Calculated properties

* amorphous-phase Al₃O₃N, reaction Al-N + HCl → Al-Cl + H-N of one molecule with one Al-N bond, at one 1.97 Å bond picked for a low transition state and for a low product, with the attacked Al bonded to 2 O and 2 N, and the leaving N to 4 Al at angles of 106°, 113° and 117° to the bond, before the molecule comes: r²SCAN+rVV10 (remark: a learned potential made the glass) net atomic charge on the attacked Al (Bader) 2.45 e, net Bader charge on the departing N -2.40 e